hydrogen adatom on a single layer of BiOCl in vacuum, with no substrate / HSE (remark: the same atoms are lower as another defect; such sites, shapes and spins missed their lab check) / vertical distance of H above the outermost atomic plane, charge -1: 1.59 angstrom / Bader net charge on hydrogen in charge state -1: -0.30 e / total magnetic moment (spin only) in charge state -2: 1 μ_B / dNN(H–Bi), q = -2: 1.81 angstrom / vertical distance of H above the outermost atomic plane, charge -2: 1.91 angstrom / Bader net charge on hydrogen in charge state -2: -0.33 e